1. KSe2Sm (R-3m), under 0.5 GPa: hybrid DFT (HSE06) mean atomic volume 30.7 A^3/atom
2. AgAlMg2O4 (I-42m): HISS computed band gap 3.59 eV